First-principles data

With r²SCAN+rVV10 shifted to the HSE06 gap, we obtain for MgPTe3 (C2/m) a refractive index at 589 nm (perpendicular to the ab plane) of 3.02, a refractive index at 589 nm (along b) of 3.80 and a refractive index at 589 nm (along a) of 3.81.

With DFT (r2SCAN), we obtain for ScCoNi2C (P4/mmm) an electrons per atom (filled shells, Sc 3d) of 1.9, a band centre from the Fermi level (filled shells, Sc 3d) of -2.78 eV, an electrons per atom (filled shells, Co 3d) of 7.7, a band centre from the Fermi level (filled shells, Co 3d) of -2.56 eV, an electrons per atom (filled shells, Ni 3d) of 8.7 and a band centre from the Fermi level (filled shells, Ni 3d) of -2.39 eV.